DFT results

With r2SCAN+D3(BJ)-ATM, we obtain for HfZrGeTiO8 (I-4) (remark: doubtful) a conduction-band effective mass of 6.69 m₀.

With GGA-PBE, we obtain for the (110) half-Heusler titanium cobalt antimonide surface (8.3 Å film) an electron affinity χ of 4.1 eV.

With GGA-PBEsol, we obtain for the (10-10) HfTa$_2$C$_3$ surface (P-3m1, No. 164) (8.3 Å film) a surface energy γ of 4.1 J/m2.

With rev-vdW-DF2, we obtain for MoSeTe (Cm, No. 8) (remark: doubtful) a conduction-band effective mass of 0.58 m₀.

Calculations on CdHgZn$_3$S$_5$ (R3m, No. 160) with GGA-PBE yield a directionally averaged hole effective mass (harmonic mean) of 0.432 m₀.

With r2SCAN meta-GGA, we obtain for the (110) SrCaPBr surface (P4/mmm, No. 123) (12.3 Å film) an electron affinity χ of 2.6 eV.

Calculations on the (110) MgCdS$_2$ surface (P4/mmm, No. 123) (13.3 Å film) with GGA-PBEsol yield an ionisation energy of 4.8 eV.

With r2SCAN meta-GGA, we obtain for Th2SiGeO8 (I-4m2) an average electronic part of the relative permittivity of 3.611, a static refractive index n(0) averaged over directions of 1.900 and a n$_e$ − n$_o$ of 0.066.

With r2SCAN meta-GGA, we obtain for Mg substituting for Ag (site 3 of 3) in Ag3Sb (Pmm2) (1 in 24) (remark: doubtful: it includes the strain energy of another functional's geometry) an energy of substitution of -0.7 eV.

Calculations on the (010) TaW$_2$Mo surface (Cmm2, No. 35) (11.3 Å film) with GGA-PBEsol yield a workfunction of 4.8 eV.

With GGA-PBEsol, we obtain for the (100) hafnium titanate surface (C2/m, No. 12) (5.0 Å film) a surface energy γ of 1.1 J/m2.

With GGA-PBE, we obtain for the (11-20) CdZnSeTe surface (P3m1, No. 156) (4.4 Å film) a theoretical direct gap E$_g$,dir of 2.323 eV.